DFT results

We ran r2SCAN+rVV10+SOC on the (100) face of CaAgCuSi2 (space group No. 119) (4.1 Å slab) and found that its electron work function is 3.63 eV.